crystal	space group	theory	density [g/cm³]	mean distance to the nearest neighbour [Å]	lattice constant a [Å]	lattice constant c [Å]	mean distance from the Mn site to its 3 nearest neighbours [Å]
chromium manganese oxide CrMnO3	R-3	DFT-PBE	5.188	1.977	5.039	13.53	1.977